Pt₅Pd₃ (No. 166) / r²SCAN / room-temperature resistivity: 12.3 μΩ-cm
ZrAg₅Sb (No. 123) / PBEsol / room-temperature resistivity: 36.5 μΩ-cm
Ti₂Mo₂Ru (No. 139) / PBEsol / room-temperature resistivity: 6.2 μΩ-cm
V2CSn (R-3m) / PBEsol / room-temperature resistivity: 31.4 μΩ-cm
Li₂BaMg₂Ga₂ (No. 166) / r²SCAN / room-temperature resistivity: 43.6 μΩ-cm
Sc₂Se (No. 194) / PBEsol / room-temperature resistivity: 96.0 μΩ-cm
Ru₂AuAl₃ (No. 65) / r²SCAN / room-temperature resistivity: 5.8 μΩ-cm
Sc₃PdGa₃Ge₂ (No. 189) / r²SCAN / room-temperature resistivity: 58.1 μΩ-cm
Ti₆BSi₂ (No. 189) / r²SCAN / room-temperature resistivity: 27.3 μΩ-cm
Ti2TaAl3 (Cmmm) / r²SCAN / room-temperature resistivity: 18.2 μΩ-cm
Cu₃O (No. 162) / r²SCAN / room-temperature resistivity: 32.0 μΩ-cm
SrAg₄In (No. 216), keeping the SrPt₄In lattice / PBEsol / room-temperature resistivity: 16.9 μΩ-cm
SrCo₂Ge₂ (No. 139) / PBEsol / room-temperature resistivity: 17.1 μΩ-cm
fcc Cu, +5.4% shear deformation between [001] and [110] / PBEsol / room-temperature resistivity: 1.7 μΩ-cm; vs measured: unstrained Cu (fcc, Fm-3m): resistivity = 1.7 μΩ cm (bulk)
MoZrTa2Si2 (Fmm2) / PBEsol / room-temperature resistivity: 46.1 μΩ-cm
TiRuNi₂ (No. 123) / r²SCAN / room-temperature resistivity: 26.0 μΩ-cm
Ag₃Al (No. 65) / r²SCAN / room-temperature resistivity: 6.0 μΩ-cm; vs measured: Ag3Al (P4332): resistivity = 36.4 μΩ cm (298 K, printed as conductivity)
Ni₂B (No. 12) / PBEsol / room-temperature resistivity: 8.5 μΩ-cm; vs measured: Ni2B (I4/mcm): resistivity = 14 μΩ cm (298 K)
NiAuSn₂ (No. 164) / PBEsol / room-temperature resistivity: 10.6 μΩ-cm
CuNbAl2 (P4/mmm) / PBEsol / room-temperature resistivity: 7.8 μΩ-cm
BaPtAs₂ (No. 10) / PBEsol / room-temperature resistivity: 31.1 μΩ-cm
ScHfN₂ (No. 166) / PBEsol / room-temperature resistivity: 9.8 μΩ-cm
YRh₃B₂ (No. 191) / r²SCAN / room-temperature resistivity: 31.0 μΩ-cm
HfTaNbCu (No. 216), keeping the HfTaNbIr lattice / r²SCAN / room-temperature resistivity: 26.5 μΩ-cm
HfNbN₂ (No. 25) / PBEsol / room-temperature resistivity: 27.7 μΩ-cm
NiP₂ (No. 58) / r²SCAN / room-temperature resistivity: 17.4 μΩ-cm
LaRuCuB₂ (No. 119) / PBEsol / room-temperature resistivity: 25.0 μΩ-cm
PtAu (No. 129), superlattice with a 4 + 4 repeat / PBEsol / room-temperature resistivity: 10.6 μΩ-cm; vs measured: Au0.5Pt0.5 (alloy): resistivity = 43.5 μΩ cm (quenched single-phase solid solution, approximate maximum near 50% Au)
Zr3C2 (R-3m) / PBEsol / room-temperature resistivity: 19.4 μΩ-cm
Zr₄ZnGa (No. 97) / PBEsol / room-temperature resistivity: 50.9 μΩ-cm
SrCuZn₂In (No. 44), keeping the SrAgZn₂In lattice / r²SCAN / room-temperature resistivity: 21.0 μΩ-cm
Sr₃InO (No. 221), biaxially strained by +1% in the (001) plane / PBEsol / room-temperature resistivity: 89.7 μΩ-cm